Crystal & Method & Result \\
\hline
CCH$_{2}$CH$_{2}$CCCH$_{2}$CHC on Ru(0001) & rev-vdW-DF2 & shortest bond from adsorbate C to surface Ru 1.96 Å; longest C-C bond length within the adsorbate 1.54 Å \\
SiHOC(CH3)(CHC(CH3)(O)) adsorbed on Ru/Si-terminated CsCl-type RuSi(110) & rev-vdW-DF2 & shortest bond from adsorbate C to surface Ru 2.25 Å; shortest bond from adsorbate O to surface Si 1.70 Å; shortest bond from adsorbate Si to surface Ru 2.39 Å; shortest bond from adsorbate Si to surface Si 2.75 Å; longest C-C bond length within the adsorbate 1.52 Å; longest C-O bond length within the adsorbate 1.44 Å \\